| crystal | symmetry | system | theory | remark | ionization energy [eV] |
|---|---|---|---|---|---|
| SnGeO4 | P-421m | (100) surface, 9.2 Å film | PBE | - | 8.0 |
| BiGa | - | thin film exposing the (110) face, thickness ≈ 9 Å | LDA | - | 4.3 |
| In3AlGaN2As3 | Cm | (010) surface, 7.8 Å film | LDA | - | 5.2 |
| trigonal Ga2NAs | P3m1 | (11-20) face, slab thickness = 5.4 Å | PBEsol+D3(BJ) | - | 5.1 |
| monoclinic BiSb3Se2Te4 | Pm | two-dimensional (2D) nanosheet, 2-layer | PBE+D3 | doubtful | 4.5 |
| orthorhombic ZnSiN2 | - | (100) face, slab thickness = 5.2 Å | AM05 | - | 5.5 |
| ScAl3N4 | P3m1 | (11-20) surface, 4.8 Å film | r²SCAN | - | 4.9 |
| rhombohedral Sb2STe2 | R3m | two-dimensional (2D) nanosheet, layer number N = 1 | r²SCAN+rVV10 | doubtful | 5.0 |